{"compound": "amorphous multicomponent oxide with In, Ga and Zn cations in a mole ratio of 4:1:1", "system": "O atom (neighbours Ga at 1.88 Å (which has 4 O), In at 2.22 Å (6 O), Zn at 2.28 Å (5 O), In at 2.35 Å (6 O)), defect-free quenched configuration #3, spectral broadening 1 eV, measured ZnO peak used as the energy calibration standard", "method": "r²SCAN with a full core hole", "remark": "not checked against measurements; a learned potential made the glass", "O K-edge absorption cross section at the 1st of 3 peaks [Mb]": 1.23, "peak absorption cross section at the oxygen K edge (2nd peak out of 3) [Mb]": 0.90, "absolute height of the 3rd of 3 oxygen K-edge absorption peaks [Mb]": 0.47}
{"compound": "amorphous multicomponent oxide with In, Ga and Zn cations in a mole ratio of 10:1:1", "system": "O atom (neighbours In at 2.17 Å (which has 6 O), In at 2.18 Å (5 O), In at 2.33 Å (7 O), In at 2.59 Å (6 O)), defect-free quenched configuration #2, spectral broadening 1 eV, measured ZnO peak used as the energy calibration standard", "method": "LAK with a full core hole on r²SCAN geometries", "remark": "not checked against measurements; a learned potential made the glass", "O K-edge absorption cross section at the 1st of 3 peaks [Mb]": 1.16, "peak absorption cross section at the oxygen K edge (2nd peak out of 3) [Mb]": 0.73, "absolute height of the 3rd of 3 oxygen K-edge absorption peaks [Mb]": 0.50}
{"compound": "InGaZnO4 (amorphous, low density, 4.75 g/cm³)", "system": "mean spectrum of 8 random O atoms, defect-free quenched configuration #3, spectral broadening 1 eV, measured ZnO peak used as the energy calibration standard", "method": "r²SCAN with half a core hole", "remark": "not checked against measurements; a learned potential made the glass", "O K-edge peak absorption cross section (single peak) [Mb]": 0.97}
{"compound": "amorphous multicomponent oxide with In, Ga and Zn cations in a mole ratio of 3:1:2", "system": "O atom (neighbours Zn at 1.97 Å (which has 4 O), Zn at 2.02 Å (4 O), In at 2.08 Å (5 O), Zn at 2.10 Å (5 O); 2.47 Å from the defect) at an O vacancy (charge +2; the missing O was bonded to 2 In and 2 Zn; nearest metals Zn at 2.1 Å, In at 2.4 Å, In at 2.5 Å, Zn at 2.5 Å and In at 3.2 Å), broadened by 1 eV, energy scale aligned to the experimental peak of ZnO", "method": "r²SCAN with half a core hole", "remark": "not checked against measurements; a learned potential made the glass", "O K-edge absorption cross section at the 1st of 5 peaks [Mb]": 1.02, "peak absorption cross section at the oxygen K edge (2nd peak out of 5) [Mb]": 0.83, "absolute height of the 3rd of 5 oxygen K-edge absorption peaks [Mb]": 0.81, "O K-edge NEXAFS peak height (absolute cross section, 4th of 5 peaks) [Mb]": 0.62, "O K-edge NEXAFS peak height (absolute cross section, 5th of 5 peaks) [Mb]": 0.62}
{"compound": "amorphous multicomponent oxide with In, Ga and Zn cations in a mole ratio of 2:1:2", "system": "O atom (neighbours Ga at 1.93 Å (which has 5 O), Zn at 1.98 Å (5 O), Zn at 2.00 Å (4 O), In at 2.13 Å (6 O)), defect-free quenched configuration #2, spectral broadening 1 eV, measured ZnO peak used as the energy calibration standard", "method": "LAK with a full core hole on r²SCAN geometries", "remark": "not checked against measurements; a learned potential made the glass", "O K-edge absorption cross section at the 1st of 3 peaks [Mb]": 1.11, "peak absorption cross section at the oxygen K edge (2nd peak out of 3) [Mb]": 0.79, "absolute height of the 3rd of 3 oxygen K-edge absorption peaks [Mb]": 0.65}
{"compound": "amorphous In-Ga-Zn oxide (In:Ga:Zn = 1:3:2)", "system": "O atom (neighbours Ga at 1.85 Å (which has 5 O), Zn at 1.92 Å (4 O), Zn at 1.94 Å (4 O)), defect-free, quenched sample 3, 1 eV broadening, energy scale calibrated to ZnO's measured peak", "method": "r²SCAN with a full core hole", "remark": "not checked against measurements; a learned potential made the glass", "O K-edge absorption cross section at the 1st of 3 peaks [Mb]": 1.27, "peak absorption cross section at the oxygen K edge (2nd peak out of 3) [Mb]": 0.49, "absolute height of the 3rd of 3 oxygen K-edge absorption peaks [Mb]": 0.47}
{"compound": "amorphous multicomponent oxide with In, Ga and Zn cations in a mole ratio of 2:1:1", "system": "O atom (neighbours Zn at 1.97 Å (which has 5 O), In at 2.10 Å (5 O), In at 2.21 Å (5 O), In at 2.48 Å (5 O)), defect-free quenched configuration #4, spectral broadening 1 eV, measured ZnO peak used as the energy calibration standard", "method": "r²SCAN with half a core hole", "remark": "not checked against measurements; a learned potential made the glass", "O K-edge absorption cross section at the 1st of 4 peaks [Mb]": 0.99, "peak absorption cross section at the oxygen K edge (2nd peak out of 4) [Mb]": 1.00, "absolute height of the 3rd of 4 oxygen K-edge absorption peaks [Mb]": 0.58, "O K-edge NEXAFS peak height (absolute cross section, 4th of 4 peaks) [Mb]": 0.69}
{"compound": "amorphous In-Ga-Zn oxide (In:Ga:Zn = 3:1:1)", "system": "O atom (neighbours Ga at 1.83 Å (which has 4 O), Zn at 1.86 Å (4 O), In at 2.04 Å (5 O); 3.11 Å from the defect) at an O vacancy (charge 0; the missing O was bonded to 1 In and 3 Zn; nearest metals In at 1.2 Å, Zn at 2.0 Å, Zn at 2.4 Å, Zn at 2.8 Å and Zn at 3.3 Å), 1 eV broadening, energy scale calibrated to ZnO's measured peak", "method": "r²SCAN with half a core hole", "remark": "not checked against measurements; a learned potential made the glass", "O K-edge peak absorption cross section (single peak) [Mb]": 1.28}